Crystal, Space group, Method, Result, observed
K3NbSe4, Cmc21, GGA-PBE, density 3.20 g/cm³; energy above competing phases 17 meV/atom; cohesive energy 3.63 eV/atom, -
LiNiFeF6, Cm, GGA-PBE, density 3.81 g/cm³; energy above competing phases 26 meV/atom; cohesive energy 4.21 eV/atom, -
V3NiPt2, P4/mmm, r2SCAN meta-GGA, density 12.36 g/cm³; energy above competing phases 83 meV/atom; cohesive energy 5.46 eV/atom; states at Fermi level 0.87 per eV per atom, -
RbLuMg3Se5, P63mc, r2SCAN meta-GGA, density 4.36 g/cm³; energy above competing phases 24 meV/atom; cohesive energy 3.93 eV/atom, -
U2AsP, C2/c, r2SCAN+rVV10, density 10.20 g/cm³; energy above competing phases 14 meV/atom; cohesive energy 5.86 eV/atom; states at Fermi level 0.34 per eV per atom, -
molybdenum tribromide, P63/mcm, r2SCAN+U+rVV10, density 4.66 g/cm³; energy above competing phases 30 meV/atom, "density = 4.89 g/cm³ (hexagonal, 298 K)"
LiGaH4, I41/amd, r2SCAN meta-GGA, density 2.14 g/cm³; energy above competing phases 28 meV/atom; cohesive energy 2.43 eV/atom, -
Ti2Nb3Rh3C, P63/mcm, r2SCAN meta-GGA, density 8.69 g/cm³; cohesive energy 6.40 eV/atom; states at Fermi level 0.85 per eV per atom, -
Na2CuBe3P3, P-6m2, r2SCAN+rVV10, density 2.69 g/cm³; cohesive energy 3.61 eV/atom, -
copper(I) telluride, C2/m, r2SCAN meta-GGA, density 7.14 g/cm³; cohesive energy 3.42 eV/atom; states at Fermi level 0.228 per eV per atom, "Cu2Te (phase not stated): density = 7.27 g/cm³, cohesive energy = 3.18 eV per atom (heats of formation)"
Nb2Ru3Ge2, R3m, GGA-PBE, density 9.33 g/cm³; cohesive energy 6.35 eV/atom, -
C54 TiGe2, Fddd, r2SCAN meta-GGA, density 6.75 g/cm³; energy above competing phases 49 meV/atom; cohesive energy 4.54 eV/atom; states at Fermi level 0.33 per eV per atom, "density = 6.69 g/cm³ (TiSi2 type, X-ray)"
Mg2NI, Pna21, r2SCAN meta-GGA, density 3.64 g/cm³; cohesive energy 3.28 eV/atom, -
KMgP, P63/mmc, r2SCAN meta-GGA, density 1.90 g/cm³; energy above competing phases 150 meV/atom; cohesive energy 2.65 eV/atom, -
Cu2MnO5, Cc, r2SCAN+U, density 5.71 g/cm³, -
NaVTe2, P-3m1, GGA-PBE, density 5.14 g/cm³; energy above competing phases 21 meV/atom; cohesive energy 3.36 eV/atom; states at Fermi level 1.15 per eV per atom, -
AlCrO2, P2/c, GGA-PBE, density 4.38 g/cm³; cohesive energy 5.52 eV/atom; states at Fermi level 0.18 per eV per atom, -
TlTaBr6, F-43m, rev-vdW-DF2, density 5.18 g/cm³; energy above competing phases 30 meV/atom, -
brizziite (sodium antimonate), -, GGA-PBE, density 4.69 g/cm³; energy above competing phases -107 meV/atom; cohesive energy 4.22 eV/atom, "density = 4.8 g/cm³ (powder, commercial grade, about 95% pure)"
cadmium germanium nitride, I-42d, r2SCAN meta-GGA, density 6.78 g/cm³; cohesive energy 3.73 eV/atom, -
TaW2Tc, I-4, r2SCAN meta-GGA, density 16.82 g/cm³; energy above competing phases 206 meV/atom; cohesive energy 7.62 eV/atom; states at Fermi level 0.56 per eV per atom, -
post-spinel NaMn2O4, -, r2SCAN+U, density 4.61 g/cm³; energy above competing phases -19 meV/atom, -
MoMnP, P-62m, r2SCAN meta-GGA, density 7.88 g/cm³; cohesive energy 4.57 eV/atom; states at Fermi level 0.447 per eV per atom, -
K2NaScBi2, Ibam, r2SCAN+rVV10, density 4.37 g/cm³; energy above competing phases -49 meV/atom; cohesive energy 2.74 eV/atom, -